## non-crystalline SiO2 with 4.1 surface OH groups per square nanometer, reaction O-H* + LaCp3 → O-La(C5H5)2* + CpH (LaCp3 = tris(cyclopentadienyl)lanthanum), at a gas pressure of 10 Pa, in a 1.45 nm² simulation cell
transition-state theory on r2SCAN+rVV10 results
remark: not checked against measurements; one patch of a glass that a learned potential made; the slab has a lower form
E_a for desorption of the gaseous product (Arrhenius, 250 °C): 0.54 eV
base-10 logarithm of the Arrhenius A factor for release of the gaseous product from the surface, in s⁻¹, at 250 °C: 16.7
log10 k_des (k_des in s⁻¹) for the gaseous product at 250 °C: 11.4

## amorphous HfO2 with 6.7 OH per nm², reaction O-H* + HfI4 → O-HfI3* + HI at a full inhibitor layer of bis(dimethylamino)dimethylsilane (bound by SiMe2(NMe2)2 + H* → SiC4H12N* + C2H7N; 1.7 per nm²), 1.19 nm² cell, gas at 10 Pa
transition-state theory on rev-vdW-DF2//r2SCAN+rVV10 results
remark: not checked against measurements; includes a rearrangement of the surface; one patch of a glass that a learned potential made; other bonds change too; with estimated vibrations
E_a for desorption of the gaseous product (Arrhenius, 250 °C): 0.37 eV
log10 k_des (k_des in s⁻¹) for the gaseous product at 250 °C: 11.9

## amorphous Si3N4 with 4.3 NH2 and 4.3 NH per nm², reaction [C5H7O2]* + Mo(C6H6)2 → [C5H7O2]Mo(C6H6)* + C6H6 at a full inhibitor layer of acetylacetone (enol) (bound by Hacac + NH2* → C5H7O2* + NH3; 3.4 per nm²), 1.16 nm² cell, gas at 10 Pa
transition-state theory on optB88-vdW//r2SCAN+rVV10 results
remark: not checked against measurements; its edge-sharing tetrahedra may be unusually reactive; one patch of a glass that a learned potential made; the slab has a lower form; with estimated vibrations
E_a for desorption of the gaseous product (Arrhenius, 250 °C): 0.54 eV
log10 k_des (k_des in s⁻¹) for the gaseous product at 250 °C: 11.2

## a-Al2O3 surface covered with fluorine at 7.2 atoms/nm², reaction F* + aniline → NHPh* + HF, at a gas pressure of 10 Pa, in a 1.11 nm² simulation cell
transition-state theory on optB88-vdW//r2SCAN+rVV10 results
remark: not checked against measurements; one patch of a glass that a learned potential made; the slab has a lower form
E_a for desorption of the gaseous product (Arrhenius, 250 °C): 0.32 eV
log10 k_des (k_des in s⁻¹) for the gaseous product at 250 °C: 12.0

## clean TiN (100) facet, reaction [C4H9S]* + ZrCl4 → Cl* + [C4H9S]ZrCl3 at a full inhibitor layer of butanethiol (bound by BuSH → C4H9S* + ½ H2; 5.6 per nm²), at a gas pressure of 10 Pa, in a 1.78 nm² simulation cell
transition-state theory on rev-vdW-DF2//r2SCAN+rVV10 results
remark: not checked against measurements; in the adsorbed product the ligand only bridges to the surface; other bonds change too; the reference layer relaxed to a lower form; with estimated vibrations
E_a for desorption of the gaseous product (Arrhenius, 250 °C): 0.73 eV
log10 k_des (k_des in s⁻¹) for the gaseous product at 250 °C: 12.8

## pristine W(110), reaction CHO2* → H* + CO2 at a full inhibitor layer of HCOOH (bound by HCOOH → CHO2* + ½ H2; 7.4 per nm²), surface cell area 1.48 nm²
transition-state theory on r2SCAN+rVV10 results
remark: this method missed its lab check on layers' densities and losses
E_a for desorption of the gaseous product (Arrhenius, 250 °C): 1.53 eV
base-10 logarithm of the Arrhenius A factor for release of the gaseous product from the surface, in s⁻¹, at 250 °C: 17.1
log10 k_des (k_des in s⁻¹) for the gaseous product at 250 °C: 2.3

## hydroxylated (-111) surface of monoclinic ZrO2, with 4.5 bridging OH groups per nm², reaction O-H* + HfCp(OMe)3 → O-Hf(OMe)3* + CpH (HfCp(OMe)3 = (cyclopentadienyl)trimethoxohafnium), at a gas pressure of 10 Pa, in a 1.33 nm² simulation cell
transition-state theory on HSE06-D3(BJ)//r2SCAN+rVV10 results
remark: not checked against measurements
E_a for desorption of the gaseous product (Arrhenius, 250 °C): 0.70 eV
log10 k_des (k_des in s⁻¹) for the gaseous product at 250 °C: 9.2

## non-crystalline TiO2 with 4.1 surface OH groups per square nanometer, reaction [C2H5O]* + Hf(NMe2)4 → NMe2* + [C2H5O]Hf(NMe2)3 (Hf(NMe2)4 = tetrakis(dimethylamido)hafnium) at a full inhibitor layer of ethanol (bound by EtOH + OH* → C2H5O* + H2O; 4.1 per nm²), less one molecule per cell,, at a gas pressure of 10 Pa, in a 1.46 nm² simulation cell
transition-state theory on r2SCAN+rVV10 results
remark: not checked against measurements; in the adsorbed product the ligand only bridges to the surface; one patch of a glass that a learned potential made; with estimated vibrations
E_a for desorption of the gaseous product (Arrhenius, 250 °C): 1.57 eV
base-10 logarithm of the Arrhenius A factor for release of the gaseous product from the surface, in s⁻¹, at 250 °C: 22.1
log10 k_des (k_des in s⁻¹) for the gaseous product at 250 °C: 7.0

## non-crystalline Ta2O5 with 4.7 surface OH groups per square nanometer, reaction O-H* + Ru(EtCp)(dmpd) → O-Ru(EtCp)* + Hdmpd (Ru(EtCp)(dmpd) = (2,4-dimethylpentadienyl)(ethylcyclopentadienyl)ruthenium), at a gas pressure of 10 Pa, in a 1.27 nm² simulation cell
transition-state theory on ωB97M-V//r2SCAN+rVV10 results
remark: not checked against measurements; one patch of a glass that a learned potential made; the slab has a lower form; with estimated vibrations
E_a for desorption of the gaseous product (Arrhenius, 250 °C): 1.79 eV
log10 k_des (k_des in s⁻¹) for the gaseous product at 250 °C: 2.4

## (3 NH2 + 1 NH3) per 4 top Al atoms on AlN(0001), reaction N-H* + Ru(EtCp)(NC4H4) → N-Ru(EtCp)* + pyrrole (Ru(EtCp)(NC4H4) = (ethylcyclopentadienyl)(pyrrolyl)ruthenium), at a gas pressure of 10 Pa, in a 1.00 nm² simulation cell
transition-state theory on optB88-vdW//r2SCAN+rVV10 results
remark: not checked against measurements; other bonds change too; the polar slab has an unscreened field
E_a for desorption of the gaseous product (Arrhenius, 250 °C): 0.58 eV
log10 k_des (k_des in s⁻¹) for the gaseous product at 250 °C: 10.2